DFT results

At the r²SCAN+rVV10 level, N2O adsorbed on hydroxylated monoclinic HfO2(-111), with 2.3 terminal OH and 2.3 bridging OH per nm² (coverage 0.76 per nm², intact) (remark: not checked against measurements) shows an adsorption energy, defined as E(adsorbate/surface) − E(surface) − E(free adsorbate) of -0.62 eV.

At the RPBE-D3//r²SCAN+rVV10 level, N$_{2}$H$_{4}$ on clean Si(100)-p(2×2) with buckled dimers (molecular adsorption, coverage 0.85 nm⁻²) (remark: the same calculation in r2SCAN+rVV10 missed its lab check; at best metastable, as a reacted form is lower in r2SCAN+rVV10) shows an adsorption energy, defined as E(adsorbate/surface) − E(surface) − E(free adsorbate) of -1.58 eV.

At the RPBE-D3//r²SCAN+rVV10 level, (benzene)(1,3-cyclohexadiene)ruthenium adsorbed on amorphous SiO2 with 4.1 Si-CH3 per nm² (molecular adsorption, coverage 0.69 nm⁻²) (remark: not checked against measurements; one small patch, and a learned potential made the glass) shows an adsorption energy, defined as E(adsorbate/surface) − E(surface) − E(free adsorbate) of -0.62 eV.

At the rev-vdW-DF2 level, MoF$_{5}$_ads on molybdenum (110) (remark: this method missed its lab check; some starts fell apart, so it may be short-lived) shows an energy of adsorption (negative = exothermic) of -4.00 eV and a formation energy with Mo(s), HF(g) and H$_{2}$(g) as reference states of -4.62 eV.

According to HSE06-D3//r²SCAN+rVV10, NH$_{3}$ on clean anatase TiO$_{2}$(001) (molecular adsorption, coverage 0.78 nm⁻²) (remark: the real surface's reconstruction is left out; a bond of the surface opens) has an adsorption energy, defined as E(adsorbate/surface) − E(surface) − E(free adsorbate) of -1.92 eV.

According to r²SCAN+rVV10, AlMe2(OiPr) adsorbed on hydroxylated α-Al2O3(0001), with 15.3 bridging OH per nm² (molecular adsorption, coverage 0.73 nm⁻²) (remark: not checked against measurements; counts from the monomer, though the vapour can be largely dimers) has an adsorption energy, defined as E(adsorbate/surface) − E(surface) − E(free adsorbate) of -2.25 eV.

According to optB88-vdW//rev-vdW-DF2, AlHI$_{2}$_ads on copper (111) (remark: the same calculation in rev-vdW-DF2 missed its lab check) has an energy of adsorption (negative = exothermic) of -2.16 eV and a formation energy with Al(s), HI(g) and H$_{2}$(g) as reference states of -3.80 eV.

At the rev-vdW-DF2//r²SCAN+rVV10 level, HfCp(NMe2)3 adsorbed on bare Ge(100), with buckled dimers (p(2×2)) (molecular adsorption, coverage 0.78 nm⁻²) (remark: the same calculation in r2SCAN+rVV10 missed its lab check; partly dissociated, with a bond stretched by over 18%) shows an adsorption energy, defined as E(adsorbate/surface) − E(surface) − E(free adsorbate) of -1.40 eV.